DFT results

Crystal  Symmetry  System  Theory  Er–O nearest-neighbour bond length for charge +1 [Å]  Distance of the Er atom from the lattice site, charge +1 [Å]  Er–O nearest-neighbour bond length for charge 0 [Å]  Distance of the Er atom from the lattice site, charge 0 [Å]  Er–O nearest-neighbour bond length for charge -1 [Å]  Distance of the Er atom from the lattice site, charge -1 [Å]
Zn2SnO4  P4122  Er on Sn's site  DFT (r2SCAN)  2.14  0.29  2.13  0.08  2.15  0.10